Simulation summary

At the r2SCAN level, Ag2Au3Ge (P21/m, no. 11) shows an average Bader volume of Ag of 16.0 Å^3, an average Bader volume of Au of 19.6 Å^3 and an average Bader volume of Ge of 14.9 Å^3.

At the r2SCAN level, BaCa2LaAu4 (R-3m, no. 166) shows a mean Bader charge on barium atoms of 1.22 e, a mean Bader charge on calcium atoms of 1.37 e, a mean Bader charge on lanthanum atoms of 1.49 e and a mean Bader charge on gold atoms of -1.37 e.

According to r2SCAN, RbK4Br5 (I4/mmm, no. 139) has an Eg (r2SCAN, no SOC) of 5.10 eV.

At the r2SCAN+rVV10 level, Ba2Cu2ThSe5 (C2/m, no. 12) shows a Cu quadrupolar coupling constant CQ (absolute value) of 6.51 MHz, a highest ν_NQR(Cu) of 3.26 MHz, an electric field gradient (EFG) Vzz at thorium nuclei of -15.7 ×10²¹ V/m², an EFG asymmetry parameter η at the Th site of 0.94, a Th quadrupolar coupling constant CQ (absolute value) of 1178 MHz and a highest ν_NQR(Th) of 315 MHz.

According to r2SCAN, Cr4InGeC2 (P-6m2) has a mean interband ε″ (800–2500 nm) of 27.

At the r2SCAN + SOC level, Rb2LaNpO6 (Fm-3m, no. 225) shows a spin splitting of the valence band of 0.00 meV, a spin-splitting parameter α of the valence band of 0.00 eV Å, a spin splitting ΔCB of 0.00 meV and a spin-splitting parameter α of the conduction band of 0.00 eV Å.

According to r2SCAN, CaCuSn2 (Immm) has a minimum copper–tin bond distance d_min of 2.57 Å and a minimum calcium–tin bond distance d_min of 3.15 Å.

At the r2SCAN level, Ni2IrPt2 (R-3m, no. 166) shows a colour parameter L* of 87, a CIE a* of 1, a CIELAB b* of 1 and a CIE 1976 a,b chroma of 2.

According to r2SCAN, Ca2Ni3Si2 (Pmma, no. 51) has a reflectance at 450 nm of 49 %, a reflectance at 550 nm of 53 %, a reflectance at 633 nm of 57 % and a reflectance at 650 nm of 57 %.

At the r2SCAN level, Ca3Ir2B (C2/c, no. 15) shows a spectral width of the hyperbolic regime of 0.00 eV and a mean interband ε″ (800–2500 nm) of 23.

According to r2SCAN, Cu3Al (Pm-3n, no. 223) has an interband part of Im ε(ω) at a photon energy of 0.5 eV of 39, an interband part of Im ε(ω) at a photon energy of 0.75 eV of 48, an interband part of Im ε(ω) at a photon energy of 1 eV of 18, an interband part of Im ε(ω) at a photon energy of 1.25 eV of 12, an interband part of Im ε(ω) at a photon energy of 1.5 eV of 17 and an interband part of Im ε(ω) at a photon energy of 2 eV of 36.

At the r2SCAN level, Mg2Pd4Au3 (C2/m, no. 12) shows a volume-specific absorption cross-section σ_abs/V of a small sphere in H₂O (400–700 nm) of 21 μm²/μm³ and a volume-specific absorption cross-section σ_abs/V of a small sphere in H₂O (700–1350 nm) of 5.2 μm²/μm³.

At the r2SCAN level, Sr2Pd4ZnGa3 (P-4m2, no. 115) shows a G of 19.2 GPa, a Young's modulus E of 53.6 GPa, a Poisson's coefficient ν of 0.40, a density ρ of 7.32 g/cm^3, a bulk modulus B of 86.3 GPa and a universal elastic anisotropy index of 1.9.

According to r2SCAN, Sc8CoPd2 (C2/m, no. 12) has a Pd quadrupolar coupling constant CQ (absolute value) of 124 MHz and a highest ν_NQR(Pd) of 35.7 MHz.

According to r2SCAN+rVV10 shifted to the HSE06 gap, Ga4Sb3As (P-43m, no. 215) has an absorption coefficient at 589 nm from direct transitions of 20 per μm and a theoretical maximum power conversion efficiency of a 0.5 μm thick solar cell from direct absorption of 10.7 %.

At the r2SCAN+U level, CuAu2F12 (C2/c, no. 15) shows a magnetic moment of 0.07 Bohr magnetons per atom.